Calculated properties

ZrF₄(100) in the β phase, ligand transfer F* + HCOOH → HCOO* + HF, which hands HCOO to a top Zr atom (originally bonded to 6 F), 1.54 nm² cell | RPBE//r2SCAN+rVV10 (remark: r2SCAN+rVV10 missed its lab check on barriers; the product has a lower form; the saddle may be that of another motion) | overall barrier (largest rise from any state to a later one, desorption included): 1.25 eV
RuTi (Pm-3m), K on Ru's site | r2SCAN | Bader charge of K: 0.37 e | magnetic moment of K: 0 μB | relaxation volume: 10.6 Å³ | shortest K-Ti distance: 2.74 Å | shortest K-Ru distance: 3.11 Å
AlEt3 adsorbed on chlorinated monoclinic HfO2(-111), with 2.3 terminal Cl and 6.9 bridging Cl per nm², coverage 0.76 per nm², intact | r2SCAN+rVV10 | net Bader charge on the adsorbate: 0.02 e | vacuum level shift on adsorption: 0.34 eV
OH-terminated α-cristobalite SiO₂(101) with 4.9 OH nm⁻² as single silanols, reaction O-SnMe3* + H2O → O-SnMe2(OH)* + CH4 (co-reactant's ligand exchange; following O-H* + SnMe4 → O-SnMe3* + CH4; the grafted Sn is bonded to one O of the surface), 1.63 nm² cell | HSE06-D3(BJ)//r2SCAN+rVV10 with a ωB97M-V cluster correction (remark: r2SCAN+rVV10 missed its lab check on barriers) | activation barrier (from the adsorbed state): 1.74 eV | transition-state energy (relative to the separated reactants): 1.02 eV | reverse barrier (from the adsorbed products): 1.96 eV